r2SCAN+U run on CuMoO4-III in P-1, no. 2, (110)-oriented surface finished: γ_surf = 0.7 J/m^2